[DFT (r2SCAN)] Li3Ce2PaSe6 (C2/m, #12): volume = 25 Å3/atom